* Co3Ga4Mn [P4/mmm, no. 123]: rVV10 calculated band gap 0.0 eV
* AlAsIn4Sb4 [R3m, no. 160]: GGA-PBEsol (remark: without LO-TO splitting) highest zone-center phonon 297 cm-1